DFT results

At the r2SCAN meta-GGA level, a substitutional copper impurity at the zinc site in MgAgZn₂Se₄ (I-42m, #121) (on 1 of 8 sublattice sites) shows a lattice constant a of 5.670 Å, a lattice constant c of 12.07 Å, a mean distance from the doped site to its 4 nearest neighbours of 2.381 Å and a change in volume per atom of -0.548 %.
At the r2SCAN meta-GGA level, a substitutional vanadium impurity at the platinum site in FeSi-type PtAl (on 1 of 16 sublattice sites) shows a lattice constant a of 4.889 Å, a mean distance from the doped site to its 7 nearest neighbours of 2.699 Å and a change in volume per atom of 0.688 %.
At the HSE06 hybrid DFT level, vacancy-ordered double perovskite Rb2PdBr6 (Fm-3m) shows a lattice constant a of 10.62 Å, a density of 4.191 g/cm³, a mean distance to the nearest neighbour of 2.757 Å and a shortest distance between two atoms of 2.471 Å. Experimentally, it has a = 10.25 Å (K2PtCl6 type).
According to r2SCAN meta-GGA, Ba₂Ga₃Sn (Pmm2, #25) has a lattice constant a of 4.504 Å, a lattice constant b of 5.173 Å and a lattice constant c of 7.819 Å.
At the r2SCAN meta-GGA level, As substituting for O (site 1 of 3) in Ta2O5 (Pmmn) (10% As) shows a lattice constant a of 3.831 Å, a lattice constant b of 14.32 Å, a lattice constant c of 3.858 Å, a mean distance from the doped site to its 2 nearest neighbours of 2.535 Å and a change in volume per atom of 9.417 %.
At the HSE06 hybrid DFT level, vacancy-ordered double perovskite K₂TiCl₆ (Fm-3m, #225) shows a lattice constant a of 9.961 Å, a density of 2.277 g/cm³, a mean distance to the nearest neighbour of 2.601 Å and a shortest distance between two atoms of 2.337 Å. Experimentally, it has a = 9.78 Å (cubic) and a density of 2.4 g/cm³ (298 K).
According to r2SCAN meta-GGA, S substituting for Si in hexagonal diamond Si (P63/mmc) (1 in 36) has a lattice constant a of 3.845 Å, a lattice constant c of 6.282 Å, a mean distance from the doped site to its 4 nearest neighbours of 2.434 Å and a change in volume per atom of -0.100 %.
At the r2SCAN meta-GGA level, Bi substituting for Sn in PbSn2Se2Te (P21) (1 in 8) shows a lattice constant a of 6.451 Å, a lattice constant b of 6.382 Å, a lattice constant c of 9.662 Å, a mean distance from the doped site to its 6 nearest neighbours of 3.225 Å and a change in volume per atom of 1.185 %.
At the r2SCAN meta-GGA level, a substitutional cadmium impurity at the tin site in Zr₅Sn₃ (P6₃/mcm, #193) (on 1 of 12 sublattice sites) shows a lattice constant a of 8.513 Å, a lattice constant c of 5.808 Å, a mean distance from the doped site to its 11 nearest neighbours of 3.094 Å and a change in volume per atom of -0.079 %.
At the DFT (PBEsol) level, Au substituting for Co in L12 TiCo3 (Pm-3m) (1 in 24) shows a lattice constant a of 3.572 Å, a mean distance from the doped site to its 12 nearest neighbours of 2.605 Å and a change in volume per atom of 2.121 %.
According to HSE06 hybrid DFT, tetragonal SrWO₄ has a lattice constant a of 5.447 Å, a lattice constant c of 11.99 Å, a density of 6.260 g/cm³, a mean distance to the nearest neighbour of 1.914 Å and a shortest distance between two atoms of 1.778 Å. In the lab, it shows a = 5.417, c = 11.951 Å (scheelite) and a density of 6.372 g/cm³ (tetragonal, X-ray).
According to r2SCAN meta-GGA, a substitutional chlorine impurity at the oxygen site (next to 1 Nb) in ZrNbO₄F (P222₁, #17) (on 1 of 16 sublattice sites) has a lattice constant a of 4.268 Å, a lattice constant b of 6.210 Å, a lattice constant c of 7.299 Å, a mean distance from the doped site to its nearest neighbour of 2.409 Å and a change in volume per atom of 3.655 %.
At the DFT (PBEsol) level, Ag₂HgGeS₂Se₂ (P1, #1) shows a lattice constant a of 5.722 Å, a lattice constant b of 5.775 Å, a lattice constant c of 7.059 Å, a density of 6.157 g/cm³, a mean distance to the nearest neighbour of 2.384 Å and a mean distance from S to its 4 nearest neighbours of 2.450 Å.
According to r2SCAN meta-GGA, a substitutional silicon impurity at the aluminum site (next to 6 Cu) in TiCu₇Al₅ (C2, #5) (on 1 of 10 sublattice sites) has a lattice constant a of 9.651 Å, a lattice constant b of 8.441 Å, a lattice constant c of 4.856 Å, a mean distance from the doped site to its 6 nearest neighbours of 2.423 Å and a change in volume per atom of -0.764 %.
At the r2SCAN meta-GGA level, a substitutional tin impurity at the palladium site (site 2 of 2) in D022 TaPd₃ (I4/mmm, #139) (on 1 of 27 sublattice sites) shows a lattice constant a of 3.892 Å, a lattice constant c of 8.118 Å, a mean distance from the doped site to its 12 nearest neighbours of 2.834 Å and a change in volume per atom of 1.250 %.
At the r2SCAN meta-GGA level, a substitutional mercury impurity at the thallium site in TlGaF₆ (R-3, #148) (on 1 of 4 sublattice sites) shows a lattice constant a of 5.099 Å, a lattice constant c of 14.14 Å, a mean distance from the doped site to its 6 nearest neighbours of 2.189 Å and a change in volume per atom of -0.405 %.